Task: estimate the optPBE-vdW result for hexagonal CoPd₃ (space group No. 194).
Answer: density of states within about 0.4 eV of the Fermi energy 1.394 states/eV per atom, spin polarization around the Fermi energy -61.90 % and largest on-site spin moment 2.054 Bohr magnetons
In the lab, CoPd3 (phase not stated) shows an ordered moment of 1.92 μB (for Co, neutron diffraction).

Task: estimate the DFT-LDA result for orthorhombic Hf₂ZrN (space group No. 65).
Answer: density of states within about 0.4 eV of the Fermi energy 0.525 states/eV per atom

Task: estimate the MGGAC result for CoAg2NiAl4 (space group Pmmm).
Answer: density of states within about 0.4 eV of the Fermi energy 0.255 states/eV per atom, spin polarization around the Fermi energy -13.88 % and largest on-site spin moment 1.012 Bohr magnetons

Q: What does r²SCAN give for orthorhombic Mn₂FeIr₂CoAlGa (space group No. 25) (superlattice with 1/1 periodicity) (remark: doubtful: the cells may differ in a second way, such as a distortion that only some of them made, so their differences needn't come from the stated change)?
A: The density of states within about 0.4 eV of the Fermi energy is 0.491 states/eV per atom and the spin polarization around the Fermi energy is 6.92 %.

Q: What does mBEEF give for trigonal PdTe₂ (palladium ditelluride) (space group No. 164)?
A: The density of states within about 0.4 eV of the Fermi energy is 0.478 states/eV per atom.

Task: estimate the GGA-PBEsol result for cubic perovskite BaNbO3 (space group Pm-3m).
Answer: density of states within about 0.4 eV of the Fermi energy 0.246 states/eV per atom

Task: estimate the GGA-PBEsol result for Zr2ZnN (space group Cmcm).
Answer: density of states within about 0.4 eV of the Fermi energy 0.457 states/eV per atom

Q: What does BLYP give for tetragonal Zr₂Ge (space group No. 140)?
A: The density of states within about 0.4 eV of the Fermi energy is 0.601 states/eV per atom.

Task: estimate the HSE result for HfScNb2 (space group Cmm2).
Answer: density of states within about 0.4 eV of the Fermi energy 1.072 states/eV per atom and maximum zone-centre vibrational frequency of the computational cell 226.4 1/cm

Task: estimate the LAK result for Ta2Si3 (space group C2/m).
Answer: density of states within about 0.4 eV of the Fermi energy 0.262 states/eV per atom

Task: estimate the optB86b-vdW result for MnP-type nickel monogermanide.
Answer: density of states within about 0.4 eV of the Fermi energy 0.332 states/eV per atom

Q: What does r2SCAN+rVV10 give for tetragonal TiNi₂Ge₂ (space group No. 139)?
A: The density of states within about 0.4 eV of the Fermi energy is 0.737 states/eV per atom.